Computed values

Formula & Symmetry & Case & Method & Remark & Result \\
\hline
In$_{2}$CrF$_{4}$ & No. 139 & - & LDA+U & - & electronic DOS in a window of about ±0.2 eV centered on the Fermi energy 0.258 states/eV per atom; near-E$_{F}$ spin polarization 28.88 %; highest spin moment of any atom 2.884 Bohr magnetons \\
InBAsSb & No. 25 & - & r2SCAN+rVV10 & - & electronic DOS in a window of about ±0.2 eV centered on the Fermi energy 0.448 states/eV per atom; average electron speed at the Fermi level 6.989 10⁵ m/s \\
Pt3Cu & Pmmm & +2.4% uniaxial strain along [001] & LDA & - & electronic DOS in a window of about ±0.2 eV centered on the Fermi energy 1.354 states/eV per atom; average electron speed at the Fermi level 2.798 10⁵ m/s; strain energy 3.952 meV/atom; σ (uniaxial, tension positive) 3.599 GPa \\
RbGaCuAs2 & P-4m2 & at 4 GPa & LDA & doubtful & electronic DOS in a window of about ±0.2 eV centered on the Fermi energy 0.195 states/eV per atom \\
NiAg & No. 166 & on the lattice of NiCu & GGA-PBEsol & doubtful & electronic DOS in a window of about ±0.2 eV centered on the Fermi energy 0.786 states/eV per atom \\
Al2Mo & Fm-3m & - & LDA & - & electronic DOS in a window of about ±0.2 eV centered on the Fermi energy 1.219 states/eV per atom; average electron speed at the Fermi level 3.584 10⁵ m/s; near-E$_{F}$ spin polarization -2.06 % \\
Pb$_{2}$CuN$_{2}$ & No. 139 & on the lattice of Pb2ZnN2 & GGA-PBEsol & - & electronic DOS in a window of about ±0.2 eV centered on the Fermi energy 0.352 states/eV per atom \\
Ti$_{2}$VCu$_{3}$ & No. 156 & - & r2SCAN+SOC & - & electronic DOS in a window of about ±0.2 eV centered on the Fermi energy 0.818 states/eV per atom \\
PtCu & No. 38 & - & r²SCAN & - & electronic DOS in a window of about ±0.2 eV centered on the Fermi energy 0.719 states/eV per atom; average electron speed at the Fermi level 5.032 10⁵ m/s \\
ordered Na$_{0.5}$Li$_{0.5}$MoO$_{2}$ & No. 12 & +0.8% biaxial strain in the (100) plane & GGA-PBE & - & electronic DOS in a window of about ±0.2 eV centered on the Fermi energy 0.116 states/eV per atom \\
ordered CrW$_{0.5}$Mo$_{0.5}$N$_{2}$ & No. 156 & -3% biaxial strain in the (0001) plane & r²SCAN & - & electronic DOS in a window of about ±0.2 eV centered on the Fermi energy 0.480 states/eV per atom \\
ScNbPb$_{4}$ & No. 97 & - & LDA+SOC & - & electronic DOS in a window of about ±0.2 eV centered on the Fermi energy 0.679 states/eV per atom \\
rock-salt scandium monocarbide & No. 225 & - & GGA-PBEsol & - & electronic DOS in a window of about ±0.2 eV centered on the Fermi energy 0.680 states/eV per atom; average electron speed at the Fermi level 5.822 10⁵ m/s; isotropic shear modulus μ (Hill approximation) 78.72 GPa; aggregate Young's modulus Y (VRH) 203.5 GPa; elastic stiffness coefficient c$_{11}$ 330.9 GPa; elastic stiffness coefficient c$_{12}$ 80.06 GPa \\
ordered W$_{0.5}$Mo$_{0.5}$ & No. 65 & +1.5% uniaxial strain along [001], other dimensions held & LDA & - & electronic DOS in a window of about ±0.2 eV centered on the Fermi energy 0.540 states/eV per atom; average electron speed at the Fermi level 7.961 10⁵ m/s \\
Zr$_{2}$Si$_{3}$C$_{3}$Sn$_{2}$ & No. 156 & - & rev-vdW-DF2 & - & electronic DOS in a window of about ±0.2 eV centered on the Fermi energy 0.544 states/eV per atom \\
C15 HfV$_{2}$ & - & - & GGA-PBEsol & - & electronic DOS in a window of about ±0.2 eV centered on the Fermi energy 2.192 states/eV per atom \\
Mg$_{3}$Tm & No. 221 & - & LDA & - & electronic DOS in a window of about ±0.2 eV centered on the Fermi energy 3.483 states/eV per atom; average electron speed at the Fermi level 1.253 10⁵ m/s; near-E$_{F}$ spin polarization -77.80 %; highest spin moment of any atom 1.242 Bohr magnetons \\
AgCu$_{2}$Ga & No. 123 & +3% biaxial strain in the (001) plane & GGA-PBEsol & - & electronic DOS in a window of about ±0.2 eV centered on the Fermi energy 0.282 states/eV per atom; average electron speed at the Fermi level 10.53 10⁵ m/s; ⟨σ$_{∥}$⟩ (tension positive) 0.636 GPa \\
ditungsten boride & No. 140 & -1% biaxial strain in the (001) plane & SCAN & - & electronic DOS in a window of about ±0.2 eV centered on the Fermi energy 0.506 states/eV per atom \\
PtPdNi$_{2}$Si$_{4}$ & No. 6 & - & LDA & - & electronic DOS in a window of about ±0.2 eV centered on the Fermi energy 0.257 states/eV per atom \\
FeNi3AgAl3 & P4mm & - & SCAN & - & electronic DOS in a window of about ±0.2 eV centered on the Fermi energy 0.555 states/eV per atom \\
TaW$_{4}$Ti$_{3}$ & No. 65 & - & revTPSS & - & electronic DOS in a window of about ±0.2 eV centered on the Fermi energy 1.127 states/eV per atom \\
TiNbSiGe & Pmm2 & - & r2SCAN+rVV10 & - & electronic DOS in a window of about ±0.2 eV centered on the Fermi energy 0.486 states/eV per atom \\
La2PtAgGe2 & P-6m2 & - & LAK & - & electronic DOS in a window of about ±0.2 eV centered on the Fermi energy 0.424 states/eV per atom \\